Calculated properties

Compound; Space group; Case; Method; Remark; Result
Ag2TeS3; Cc; Te vacancy; HSE06; further charges may be stable; "donor level (+/0) above Ev 0.56 eV; donor ionization energy (+/0) 1.72 eV; transition level (0/2−) above Ev 1.81 eV; transition level (0/2−) below Ec 0.46 eV; transition level (2−/4−) above Ev 1.95 eV; transition level (2−/4−) below Ec 0.32 eV"
RbMoO3(IO3); Pna21; Ta on Mo's site; r2SCAN with HSE06 band edges; -; "no. of unpaired e⁻ (charge +1) 0.00; no. of unpaired e⁻ (charge 0) 1; no. of unpaired e⁻ (charge -1) 0.00"
ScTi2Al5; I4/mmm; Sc and Ti on each other's sites, charge: 0; r2SCAN; -; E_f (close antisite pair) 0.33 eV
SrTiPt2Al; I-4m2; (101) surface, ending in Ti over Pt and, on the other side, ending in Sr over Al; r2SCAN; -; "mean E_surf 1.39 J m⁻²; isotropic part of the mean tensile surface stress 1.4 N/m"